First-principles data

According to DD-PBE0 on HSE06 geometries, Zn on Ga's site next to a vacancy of As in zinc-blende GaAs [F-43m] (charge -1, spin 1/2, about Cs symmetry, nucleus: As with 4 Ga at 2.45 to 2.49 Å, 2.49 Å from the atom with the most spin) (remark: this charge is never the stable one; the isotropic part lacks core polarization) has an A_iso(⁷⁵As) of 118 MHz and an axial hyperfine interaction parameter b for ⁷⁵As (where A∥ = a + 2b) of 15.1 MHz.